Simulation summary

We ran rev-vdW-DF2 on the transfer of a 1,3-cyclohexadiene ligand from adsorbed RuO(chd) to the Ru(0001) surface to leave adsorbed RuO (chd: 1,3-cyclohexadiene) (remark: this method missed its lab check; an adsorbate's ring lies on the surface, and has nearly left its metal; the barrier may be too low, as DFT didn't follow the whole path) and found that its activation barrier relative to the adsorbed reactant is 0.91 eV.
We ran rev-vdW-DF2 on the reaction BH3* → BH2* + H* on Ir(211) precovered with 14.6 F per nm² (1.09 nm² cell) (remark: this method missed its lab check on clean surfaces' barriers; the layer rearranges into a higher form than its reference, and a lower one may exist; the layer has a lower arrangement that the search missed; the barrier may be far too high, as the path may not begin at the reactant's lowest pose; the saddle has no imaginary mode on a rigid slab; the saddle is mainly another motion than the bond's breaking) and found that its activation barrier relative to the adsorbed reactant is 0.27 eV.
We ran r2SCAN+rVV10//rev-vdW-DF2 on H₂_ads → 2 H_ads on Rh(211) (preadsorbed Cp, 2.2 nm⁻²) (lateral cell area: 1.78 nm²) (remark: the same calculation in rev-vdW-DF2 missed its lab check on clean surfaces' barriers; the layer rearranges into a higher form than its reference, and a lower one may exist; it may split as it lands; the slab's lower magnetic state isn't used) and found that its activation barrier relative to the adsorbed reactant is 0.02 eV.